First-principles data

- tetragonal Ti$_{4}$Mg$_{3}$ [I4/mmm]: WC (remark: doubtful: it includes the strain energy of another functional's geometry) heat of formation 0.0 eV atom⁻¹
- orthorhombic CrTiTaC$_{3}$ [Imm2]: RPA@PBEsol (remark: doubtful: it includes the strain energy of another functional's geometry) heat of formation -0.5 eV atom⁻¹
- tetragonal BaPtIrGe$_{2}$ [I$\bar{4}$m2]: optB88-vdW heat of formation -0.7 eV atom⁻¹
- monoclinic Ba$_{3}$Zn$_{2}$Sn$_{4}$ [C2/m]: optB88-vdW (remark: doubtful: it includes the strain energy of another functional's geometry) heat of formation -0.6 eV atom⁻¹